Computed values

## Cd2Hg2ZnS5 (space group Cm), (010) surface, 6.1 Å film
r2SCAN meta-GGA results
valence band maximum below the vacuum level: 5.98 eV

## zinc-blende InAs (space group F-43m), Pt substituting for In, 1 in 16
r2SCAN meta-GGA results
cell length a: 6.081 angstrom
avg. dopant–NN distance (4 neighbors): 2.441 angstrom
ΔV_atom/V_atom: -1.314 %

## Sr2Ir3AgSn4 (space group P-4m2, #115)
HSE06 hybrid DFT results
density of states within about 0.4 eV of the Fermi energy: 0.501 states/eV per atom

## Co3NiSiGe (space group Pmn21), neutral Ni-on-Co antisite (next to 5 Co, 3 Ge, 3 Ni and 2 Si), 24-atom cell
DFT-LDA results
density of states within about 0.4 eV of the Fermi energy: 0.975 states/eV per atom
spin polarisation of the electronic states near the Fermi level: -9.19 %
total spin moment per cell: 2.46 μ_B
largest local spin magnetic moment μ_spin: 0.295 μ_B

## MgRh2In (space group Fm-3m), (110) surface, 8.9 Å film
vdW-DF3-opt1 results
calculated energy gap: 0.00 eV

## CaCo2Si2N (space group I4/mmm, #139)
PET-OMat-S (machine-learned potential) results
ΔEf: -0.77 eV atom⁻¹

## Mg2SSe(010) surface (space group Pmmn, #59), 5.3 Å thick layer
HSE06 hybrid DFT results
valence band maximum below the vacuum level: 5.87 eV

## V2MoCr(110) surface (space group P4/mmm, #123), 6.3 Å thick layer
r2SCAN meta-GGA results
density of states within about 0.2 eV of the Fermi energy: 1.197 states/eV per atom